First-principles data

| crystal | system | functional | remark | result |
|---|---|---|---|---|
| alpha-cristobalite SiO$_{2}$ (101) surface carrying 4.9 × 10¹⁴ single silanols/cm² | band of the Hf-N stretch of NH2 bonded to Hf (mixed with the rock of NH2 bonded to Hf; one mode per cell) at the reacting site after the step O-HfI3* + NH3 → O-HfI2(NH2)* + HI (earlier: HfI4 binds at O-H and loses I as HI), A$_{cell}$ = 1.6 nm² | PBEsol | not checked against measurements; another conformer than in r2SCAN+rVV10; the product may have lower forms | infrared intensity per cell for polarization perpendicular to the surface 0.3 km/mol |
| Si(110) surface with all other sites capped by H | band of the Si-H stretch of SiH3 bonded to Si (the lower in wavenumber of 2 such; 2 modes per cell) at the reacting site after the step SiH3CH3(g) → SiH3* + CH3* (at two bonded surface atoms (bare Si and bare Si)), A$_{cell}$ = 1.3 nm² | r2SCAN+rVV10 | not checked against measurements; the product may have lower forms | infrared intensity per cell for polarization perpendicular to the surface 28 km/mol |
| clean Ir(111) | band of the rock of CH3 bonded to N (the 4th highest in wavenumber of 4 such; 5 modes per cell) at the reacting site after the step Hf(NMe2)4 → Hf(NMe2)3* + NMe2*, A$_{cell}$ = 1.0 nm² | r2SCAN+rVV10 | not checked against measurements; the product may have lower forms | infrared intensity per cell for polarization perpendicular to the surface 2.3 km/mol |
| hydroxylated ($\bar{1}$11) face of monoclinic-phase HfO$_{2}$ with singly coordinated OH at 2.3 nm⁻² and bridging OH at 2.3 nm⁻² | band of the antisymmetric Hf-O stretch of O bonded to four Hf (mixed with the Hf-O stretch of OH bonded to two Hf; one mode per cell) at the reacting site after the step O-HfCl3* + H2O → O-HfCl2(OH)* + HCl (earlier: HfCl4 binds at O-H and loses Cl as HCl), A$_{cell}$ = 1.3 nm² | r2SCAN+rVV10 | not checked against measurements; the product may have lower forms; less sure, as it couples to atoms that were held | infrared intensity per cell for polarization perpendicular to the surface 0.4 km/mol |
| hydroxylated α-Al2O3(0001), with 15.3 bridging OH per nm² | band of the Al-O stretch of O bonded to two Al and Hf (mixed with the Hf-O stretch of O bonded to two Al and Hf; one mode per cell) at the reacting site before the step O-H* + O-Hf(OH)3* → (O)2Hf(OH)2* + H2O (earlier: HfCl4 binds at O-H and loses Cl as HCl, then H2O replaces the grafted group's Cl with OH, releasing HCl (three times)), 1.4 nm² cell | r2SCAN+rVV10 | not checked against measurements | infrared intensity per cell for polarization perpendicular to the surface 71 km/mol |
| β-Si$_{3}$N$_{4}$(0001) (NH$_{2}$: 6.0 nm⁻², NH: 6.0 nm⁻²) | band of the rock of CH3 bonded to C (the higher in wavenumber of 2 such; 2 modes per cell) at the reacting site after the step Ru(dmbd)(CO)3 → Ru(dmbd)(CO)2* + CO (dmbd = 2,3-dimethylbutadiene), A$_{cell}$ = 1.5 nm² | PBEsol | not checked against measurements; the product may have lower forms | infrared intensity per cell for polarization perpendicular to the surface 11 km/mol |
| (2×1) reconstruction of clean Ge(001) | band of the twist of BH2 bonded to two Ge (one mode per cell) at the reacting site after the step BH3(g) → BH2* + H* (at the two atoms of one dimer (bare Ge and bare Ge)), A$_{cell}$ = 2.6 nm² | r2SCAN+rVV10 | not checked against measurements; other bonds also changed, which the equation doesn't show; the product may have lower forms | infrared intensity per cell for polarization perpendicular to the surface 0.0 km/mol |
| a-InGaZnO$_{4}$ (6.9 OH/nm²) | band of the antisymmetric Si-H stretch of SiH2 bonded to two O (one mode per cell) at the reacting site after the step O-SiH3* + H2O → O-SiH2(OH)* + H2 (earlier: SiH3(NiPr2) binds at O-H and loses NiPr2 as HNiPr2), A$_{cell}$ = 1.2 nm² | PBEsol | not checked against measurements; one small patch, and a learned potential made the glass; the product may have lower forms; rough, from few k-points | IR intensity per cell summed over both in-plane directions 64 km/mol |
| bare Ru(0001) | band of the antisymmetric C-H stretch of CH3 bonded to Si (2 modes per cell) at the reacting site before the step SiMe3* → SiMe2* + Me* (earlier: SiMe3(NMe2) dissociates at its bond to NMe2), 1.0 nm² cell | PBEsol | not checked against measurements | infrared intensity per cell for polarization perpendicular to the surface 2.5 km/mol |
| hydroxylated h-La$_{2}$O$_{3}$(0001) slab carrying 10.0 OH groups per nm² | band of the bend of OH bonded to three La (the 4th highest in wavenumber of 4 such; one mode per cell) at the reacting site after the step O-H* + O-HfCl3* → (O)2HfCl2* + HCl (earlier: HfCl4 binds at O-H and loses Cl as HCl), A$_{cell}$ = 1.2 nm² | rev-vdW-DF2 | not checked against measurements; one of several forms of this termination; the product may have lower forms; less sure, as it couples to atoms that were held | infrared intensity per cell for polarization perpendicular to the surface 0.5 km/mol |
| AlN(10$\bar{1}$0) with OH and H coadsorbed one per site on all first-layer Al and N atoms respectively | band of the bend of OH bonded to Al (mixed with the Al-O stretch of OH bonded to Al; the higher in wavenumber of 2 such; one mode per cell) at the reacting site after the step O-H* + MoO2Cl2 → O-MoO2Cl* + HCl, A$_{cell}$ = 0.9 nm² | PBEsol | not checked against measurements; the product may have lower forms | infrared intensity per cell for polarization perpendicular to the surface 2.3 km/mol |
| clean Si$_{0.25}$Ge$_{0.75}$(001)-2×1 | band of the bend of SiH bonded to two Ge and Si (2 modes per cell) at the reacting site after the step PH3(g) → PH2* + H* (at the two atoms of one dimer (bare Si and bare Si)), A$_{cell}$ = 2.5 nm² | PBEsol | not checked against measurements; the product may have lower forms; rough, from few k-points | IR intensity per cell summed over both in-plane directions 880 km/mol |